| formula | case | method | remark | C_Q(⁷¹Ga) [MHz] | quadrupole asymmetry parameter η |
|---|---|---|---|---|---|
| low-density non-crystalline InGaZnO<sub>4</sub> (mass density 5.53 g/cm³) | Ga atom (bonded to 4 O; 2.51 Å from the defect) at interstitial H (charge +1; as a hydroxyl; nearest metals Zn at 2.4 Å, Ga at 2.5 Å, Ga at 2.5 Å, In at 2.6 Å and In at 3.0 Å) | DFT-r2SCAN | such values missed their lab check; a learned potential made the glass | -27.0 | 0.81 |